Simulation summary

An In atom (neighbours O at 2.10, 2.17, 2.19 and 2.20 Å; H at 1.75 Å; nearest metal Ga at 2.95 Å; 1.75 Å from the defect) at interstitial H (charge -1; as H on metal; nearest metals In at 1.7 Å, Ga at 2.8 Å, Ga at 3.5 Å and Zn at 3.7 Å) in amorphous InGaZnO4 of low density (4.75 g/cm³) was studied in DFT (r2SCAN) (remark: not checked against measurements; a learned potential made the glass; usually not the lowest form at this charge; without the cell's charged background, about 0.2 eV higher per unit of positive charge; with the core hole its sign may differ), where its initial-state In 1s binding-energy shift (relative to its element's mean in the defect-free film) equals -0.53 eV and its initial-state In 1s binding-energy shift (relative to the same atom without the defect) equals -0.92 eV.